Computed values

At the DFT-HSE06 level, Ti2P2O9 in P21/c (+1.6% uniaxial strain along [010]) shows a calculated Eg (direct) of 4.727 eV. At the r2SCAN+D3(BJ) level, SnV2S5Te in P3m1 (biaxially strained by +1% in the (0001) plane) shows an average volume per atom of 20.6 Å3/atom.